First-principles data

VSiC2 (P6_3mc, no. 186), -2.25% strain applied along the [1-100] axis
functional: DFT-r2SCAN
N(E) within ~0.2 eV of EF: 0.468 states/eV per atom
ΔE vs. the undeformed cell: 6.335 meV atom⁻¹
uniaxial stress σ (positive in tension): -8.179 GPa

MgGaP2C2 (Pmm2, no. 25)
functional: DFT-PBEsol
remark: doubtful
N(E) within ~0.2 eV of EF: 0.279 states/eV per atom

HfZrN (Cmmm, no. 65)
functional: DFT-PBEsol
N(E) within ~0.2 eV of EF: 0.468 states/eV per atom

NaFe2O3 (P-3m1, no. 164), +1.5% [1-100] uniaxial strain, lateral dimensions fixed
functional: DFT-PBE
remark: not the ground state; doubtful
N(E) within ~0.2 eV of EF: 0.353 states/eV per atom
spin polarization P close to the Fermi level: -98.18 %

PtNi3Al4 (Pm, no. 6)
functional: r2SCAN+rVV10
N(E) within ~0.2 eV of EF: 0.335 states/eV per atom

FeNiSbBr (P3m1, no. 156)
functional: LAK
remark: doubtful
N(E) within ~0.2 eV of EF: 0.969 states/eV per atom
average vF: 1.669 10⁵ m/s
spin polarization P close to the Fermi level: -56.38 %
maximum atom-resolved spin moment: 3.044 μ_B

FeTi2S2Se2 (C2/m, no. 12), pressure: 20 GPa
functional: DFT-PBEsol
N(E) within ~0.2 eV of EF: 0.414 states/eV per atom

ordered Sn0.4Si0.6 (Imm2, no. 44), in the Ge2Si3 lattice
functional: LAK
N(E) within ~0.2 eV of EF: 0.066 states/eV per atom